Computed values

Ba₃CaMg₄P₄H₄ [I4mm] was studied in vdW-DF3-opt2 (remark: doubtful: it includes the strain energy of another functional's geometry), where its ΔH_mix relative to BaMgPH (P4/nmm) and CaMgPH (P4/nmm) equals 8.385 meV atom⁻¹.